Compound; Space group; System; Method; Remark; Result
(3 1 1)-oriented monoclinic Lu2ZnO4 surface; C2/m; 2 Lu termination above ZnO4, from the bulk band edges; HSE06 hybrid DFT; -; ionization energy 6.0 eV
zinc-blende indium phosphide; F-43m; P_In-Mg_In; HSE06 hybrid DFT; -; "binding energy (positive if they attract) (Fermi level at the valence band's top) 0.60 eV; binding energy (positive if they attract) (Fermi level at mid-gap) 0.60 eV; binding energy (positive if they attract) (Fermi level at the conduction band's bottom) 0.16 eV; binding energy (positive if they attract) (between neutral defects) 1.46 eV"
(10-11)-oriented rhombohedral Y3Mg2TiS8 surface; R-3m; half a plane of Y termination above Mg, from the bulk band edges; r2SCAN meta-GGA; -; ionization energy 3.9 eV
alpha-gallium nitride; -; P_N-C_Ga; r2SCAN meta-GGA; "C_Ga–P_N(+1) can rearrange into a lower defect; C_Ga–P_N can rearrange into a lower defect"; binding energy (positive if they attract) (C_Ga(+1) + P_N(0) → C_Ga–P_N(+1)) 1.59 eV
triclinic Cu2ZnSnSeS3; P1; Mg_Cu center, 1a site (0.21, 0.74, 0.47), most favorable growth conditions for the defect; r2SCAN with HSE06 band edges; -; "formation energy with Fermi level at valence band top (charge +1) 0.01 eV; formation energy with Fermi level at valence band top (charge 0) 1.15 eV"
tetragonal CaCu2O4; I41/a; Ca_Cu center; r2SCAN with HSE06 band edges; further charges may be stable; "unpaired electrons (charge 0) 1; unpaired electrons (charge -1) 0.00"
cubic Li3TlTiS4; P-43m; F_S center, in the growth regime where the defect forms most readily; r2SCAN+rVV10 with HSE06 band edges; -; formation energy with Fermi level in mid gap 1.14 eV
orthorhombic WMoS4; Cmm2; H_i center; DD-RSH-CAM; -; "transition level above valence band (+1/0) 1.01 eV; transition level below conduction band (+1/0) 0.56 eV; transition level above valence band (0/-1) 1.26 eV; transition level below conduction band (0/-1) 0.31 eV"